Simulation summary

Task: estimate the rVV10 result for Sc4C2F3 (P-3m1).
Answer: mean density of states in a window of roughly ±0.2 eV centred on EF 0.361 states/eV per atom, GH 43.04 GPa, VRH-averaged elastic modulus E 107.3 GPa, c11 228.3 GPa, c12 59.90 GPa and c13 24.77 GPa

Q: What does BEEF-vdW give for a (110)-oriented surface of IrAu8 (I4/mmm) (6.1 Å thick)?
A: The mean density of states in a window of roughly ±0.2 eV centred on EF is 0.595 states/eV per atom.

Q: What does MS-PBEl give for a (10-10)-oriented surface of TaWN (P31m) (18.0 Å thick)?
A: The mean density of states in a window of roughly ±0.2 eV centred on EF is 0.533 states/eV per atom.

Task: estimate the r2SCAN result for Ti3Pd7 (C2/m).
Answer: mean density of states in a window of roughly ±0.2 eV centred on EF 0.675 states/eV per atom